DFT results

TiPt2Au (space group P4/mmm); r²SCAN; field gradient Vzz (Pt) -14.8 ×10²¹ V/m²; field gradient's asymmetry (Pt) 0.00